DFT results

## α-quartz SiO2, fluorine at an interstitial site, charge -1, atom: O with 2 Si at 1.58 to 1.73 Å, 3.4 Å from the defect
r²SCAN results
ground-state Bader charge of O: -1.60 e
change in O Bader charge relative to the perfect crystal: 0.02 e

## monoclinic HfO2, arsenic at the hafnium position, charge -1, atom: O with 1 As at 1.87 Å and 2 Hf at 2.11 to 2.12 Å, 1.9 Å from the defect
r²SCAN results
ground-state Bader charge of O: -1.27 e
change in O Bader charge relative to the perfect crystal: 0.02 e

## amorphous Al2O3 surface at a coverage of 7.2 OH per nm², surface O atom (bonded to H and Al, and to Si of the adsorbate; 0.1 Å below the adsorbate-free surface's top heavy atom) beside intact adsorbed SiMeCl3, coverage 0.90 per nm²
r2SCAN on r2SCAN+rVV10 geometries results
remark: one small patch, and a learned potential made the glass; the surface is metastable, as it has a lower form; at best metastable, as a reacted form is lower; a bond of the surface opens
Bader charge on O in the ground state: -1.57 e
O Bader charge (core-hole state, incl. hole charge): -1.13 e

## B1 MgO, hydrogen at an interstitial site, charge +1
r²SCAN results
O Bader charge (one atom, 1.0 Å from the defect center): -1.50 e
Mg Bader charge (mean of 3 atoms, 1.9 Å from defect centre): 1.66 e
O Bader charge (mean of 3 atoms, 2.2 Å from defect centre): -1.66 e
Mg Bader charge (one atom, 2.7 Å from the defect center): 1.67 e
Mg Bader charge (mean of 3 atoms, 2.8 Å from defect centre): 1.67 e
O Bader charge (mean of 4 atoms, 3.1 Å from defect centre): -1.67 e

## bare, unpassivated (-111) surface of the monoclinic polymorph of ZrO2, surface O atom (bonded to 2 Zr, and to Mo of the adsorbate; 0.2 Å above the adsorbate-free surface's top heavy atom) beside the adsorbed product of the step MoO2Cl2 → MoO2Cl* + Cl*, coverage 0.75 per nm²
r2SCAN on r2SCAN+rVV10 geometries results
remark: the product may have lower forms
Bader charge on O in the ground state: -1.11 e
O Bader charge (core-hole state, incl. hole charge): -0.73 e

## pristine Ir(111), O atom (in C6H5CoO; bonded to C) of the adsorbed product of the step CoCp(CO)2 → Co(C5H5)(CO)* + CO*, coverage 0.98 per nm²
r2SCAN on r2SCAN+rVV10 geometries results
remark: the product may have lower forms
Bader charge on O in the ground state: -1.15 e
O Bader charge (core-hole state, incl. hole charge): -0.74 e
Bader electrons gained by the adsorbate upon core-hole creation (overestimates the charge transfer): 0.88

## H-terminated Si(100)-(2×1) (one H per dimer atom), O atom (in C2HF3O2; bonded to C, and to Si of the surface) of reacted CF3COOH (inserted into a surface Si-Si bond), coverage 0.85 per nm²
r2SCAN on r2SCAN+rVV10 geometries results
remark: other products may be lower
Bader charge on O in the ground state: -1.40 e
O Bader charge (core-hole state, incl. hole charge): -0.82 e
Bader electrons gained by the adsorbate upon core-hole creation (overestimates the charge transfer): 0.29

## O/TiN(111) (1 ML in bulk-continuation N sites, 1/3 of the O present as OH), surface O atom (bonded to 3 Ti, and to B of the adsorbate; 0.2 Å above the adsorbate-free surface's top heavy atom) beside intact adsorbed BCl3, coverage 1.08 per nm²
r2SCAN on r2SCAN+rVV10 geometries results
remark: an idealized termination
Bader charge on O in the ground state: -1.49 e
O Bader charge (core-hole state, incl. hole charge): -0.92 e

## clean amorphous InGaZnO4 surface, O atom (bonded to Mo, and to Ga of the surface) of intact adsorbed MoO2Cl2, coverage 0.86 per nm²
r2SCAN on r2SCAN+rVV10 geometries results
remark: one small patch, and a learned potential made the glass; partly dissociated, with a bond stretched by over 18%; at best metastable, as a reacted form is lower; less sure, as electrons probably drifted into a level that the hole pulls down
O Bader charge (core-hole state, incl. hole charge): -0.59 e
Bader electrons gained by the adsorbate upon core-hole creation (overestimates the charge transfer): 0.35

## bixbyite In2O3 (Ia-3, No. 206), defect pair of silicon at the indium position and aluminum at the indium position, charge +1, on the In site with 6 O at 2.18 Å and the In site with 6 O at 2.13 to 2.23 Å, atom: O with 1 Si at 1.69 Å and 2 In at 2.36 to 2.47 Å, 1.7 Å from the defect
r²SCAN results
ground-state Bader charge of O: -1.49 e
change in O Bader charge relative to the perfect crystal: -0.20 e

## single O atom inserted into amorphous Ta50N32O18, in one cell, at the highest saddle of the easiest endless path, with nearby atoms Ta 1.93, Ta 1.97, Ta 2.30, Ta 2.41 Å away
r²SCAN results
remark: a learned potential made the glass
QTAIM charge on O: -1.28 e
approximate partial molar volume of oxygen (per atom): 10.1 Å^3
largest single-atom displacement in the host matrix (species: Ta): 0.41 Å

## HfZrO4 (Pc), Pt on Hf's site, polar orthorhombic phase, Hf and Zr in alternate (001) planes, charge -2
r²SCAN results
O Bader charge (mean of 3 atoms, 2.0 Å from defect centre): -1.19 e
O Bader charge (one atom, 2.1 Å from the defect center): -1.22 e
Zr Bader charge (one atom, 2.9 Å from the defect center): 2.63 e
O Bader charge (mean of 2 atoms, 2.9 Å from defect centre): -1.29 e
Zr Bader charge (one atom, 3.0 Å from the defect center): 2.64 e
O Bader charge (one atom, 3.0 Å from the defect center): -1.28 e

## cubic Cu (Fm-3m, No. 225), brittle cleavage on a (111) plane containing an interstitial oxygen layer, 4.52 O per nm² or 1 per 4 primitive cells of the plane, neutral cell, cut between atomic planes 2.06 Å apart, with O in the crystal before cleaving
r²SCAN results
net Bader charge of oxygen: -1.14 e
nearest O–Cu separation: 1.973 Å
dilation normal to the plane of the sheet: 0.37 Å